{"compound": "CaInP", "space_group": "P3m1", "method": "DFT (PBEsol)", "hole mass (harmonic mean over directions) [m_e]": 0.264, "shear modulus (Hill average) [GPa]": 27.88, "Young's modulus (Hill average) [GPa]": 69.40, "elastic constant C11 [GPa]": 95.60, "elastic constant C12 [GPa]": 27.75}
{"compound": "TaPt", "space_group": "Amm2", "system": "in the MoPt lattice", "method": "PBEsol+SOC", "calculated band gap [eV]": 0.00, "experiment": "unstrained TaPt (phase not stated): band gap = 0 eV (a metal, no gap)"}
{"compound": "HfNi₄Pt", "space_group": "F4̄3m", "method": "DFT (PBEsol)", "remark": "without LO-TO splitting", "highest zone-center phonon frequency [cm⁻¹]": 395}
{"compound": "Ba₂O₅I", "space_group": "C2", "method": "DFT (r2SCAN)", "formation energy [eV per atom]": -1.78}